DFT results

We ran DFT-PBE on NbRuO$_4$ (space group Cmmm) and found that its N(E) within ~0.2 eV of E$_F$ is 0.567 states/eV per atom, its spin polarization near E$_F$ is -44.87 %, its Voigt–Reuss–Hill shear modulus is 78.76 GPa, its Young's modulus (Voigt–Reuss–Hill average) is 211.9 GPa, its maximum local spin moment is 0.623 μB and its Poisson's ratio (Hill) is 0.345.

We ran TPSS on Al$_2$Ni$_5$Pt (space group R-3m) (remark: doubtful) and found that its N(E) within ~0.2 eV of E$_F$ is 0.766 states/eV per atom.

We ran PW91 on a 2D form of MoTaSe$_4$ and found that its N(E) within ~0.2 eV of E$_F$ is 0.599 states/eV per atom.

When In$_2$Au (space group P-3m1) (lattice fixed to that of CuIn$_2$) is calculated with DFT-PBEsol, the N(E) within ~0.2 eV of E$_F$ is 0.300 states/eV per atom and the mean magnitude of the group velocity on the Fermi surface is 11.31 10⁵ m/s.

When Pt$_3$LaB (space group P6/mmm) is calculated with DFT-PBE, the N(E) within ~0.2 eV of E$_F$ is 0.407 states/eV per atom.

We ran DFT-PBE on Sn4Ge3Si3 (space group R3m) (+1.8% shear strain between [11-20] and [0001]) and found that its N(E) within ~0.2 eV of E$_F$ is 0.101 states/eV per atom, its strain-induced change in total energy is 0.784 meV atom⁻¹ and its σ$_{shear}$ is 0.501 GPa.

We ran WC on TaMo3N4 (space group P-3m1) and found that its N(E) within ~0.2 eV of E$_F$ is 0.369 states/eV per atom.

When PtRhMo$_2$ (space group Pmm2) (ε$_{biax}$ = +1.6% in the (100) plane, all other strains zero) is calculated with DFT-PBEsol, the N(E) within ~0.2 eV of E$_F$ is 0.921 states/eV per atom, the strain-induced change in total energy is 14.12 meV atom⁻¹ and the average in-plane stress (tensile positive) is 9.585 GPa.

When GeScInTe$_4$ (space group R3m) is calculated with DFT (LDA), the N(E) within ~0.2 eV of E$_F$ is 0.357 states/eV per atom, the Voigt–Reuss–Hill shear modulus is 10.02 GPa, the Young's modulus (Voigt–Reuss–Hill average) is 27.74 GPa, the elastic modulus C$_{11}$ is 71.54 GPa, the elastic modulus C$_{12}$ is 31.73 GPa and the elastic modulus C$_{13}$ is 24.08 GPa.

When Ni$_3$Pt$_2$Co$_3$ (space group P-4m2) ((001) plane strained biaxially by +1%) is calculated with DFT-PBEsol, the N(E) within ~0.2 eV of E$_F$ is 1.247 states/eV per atom, the spin polarization near E$_F$ is -65.17 %, the maximum local spin moment is 1.782 μB, the strain-induced change in total energy is 2.000 meV atom⁻¹ and the average in-plane stress (tensile positive) is 2.912 GPa.

When TiHfC (space group R3m) ((0001) plane strained biaxially by -0.5%) is calculated with DFT-PBE, the N(E) within ~0.2 eV of E$_F$ is 0.613 states/eV per atom, the mean magnitude of the group velocity on the Fermi surface is 3.110 10⁵ m/s, the strain-induced change in total energy is 0.794 meV atom⁻¹ and the average in-plane stress (tensile positive) is -1.664 GPa.

When NbZrN$_2$ (space group P-6m2) is calculated with DFT (LDA), the N(E) within ~0.2 eV of E$_F$ is 0.389 states/eV per atom and the mean magnitude of the group velocity on the Fermi surface is 4.192 10⁵ m/s.

We ran DFT-PBEsol on RuNiGaAl (space group P4mm) (-1% biaxial strain in the (001) plane) and found that its N(E) within ~0.2 eV of E$_F$ is 0.352 states/eV per atom, its mean magnitude of the group velocity on the Fermi surface is 5.282 10⁵ m/s, its strain-induced change in total energy is 2.549 meV atom⁻¹ and its average in-plane stress (tensile positive) is -3.177 GPa.

We ran DFT-PBE on NiCo$_2$Ir (space group P4/mmm) (pressure: 16 GPa) and found that its N(E) within ~0.2 eV of E$_F$ is 1.507 states/eV per atom, its mean magnitude of the group velocity on the Fermi surface is 2.645 10⁵ m/s, its spin polarization near E$_F$ is -29.44 % and its maximum local spin moment is 1.339 μB.

When Heusler Pd$_2$LiGe (space group Fm-3m) is calculated with DFT-PBE, the N(E) within ~0.2 eV of E$_F$ is 0.457 states/eV per atom and the mean magnitude of the group velocity on the Fermi surface is 7.048 10⁵ m/s.

When ordered Si$_{0.5}$Sn$_{0.5}$ (space group Pm-3m) is calculated with DFT (r2SCAN), the N(E) within ~0.2 eV of E$_F$ is 0.515 states/eV per atom, the mean magnitude of the group velocity on the Fermi surface is 14.71 10⁵ m/s and the E − E(Amm2) is 221.5 meV atom⁻¹.